First-principles data

Within PET-OMat-S (machine-learned potential), NbSiC2 (R3m) (remark: without LO-TO splitting) is found to have a highest Γ-point phonon frequency of 702 1/cm.
Within DFT (PBE), copper incorporated on the cadmium sublattice in α-CdSO₄ (site fraction 1/4) is found to have an a of 6.451 Å, a lattice constant b of 4.954 Å, a unit-cell parameter c of 4.968 Å, an avg. dopant–NN distance (6 neighbors) of 2.281 Å and a volume change per atom of 0.427 %.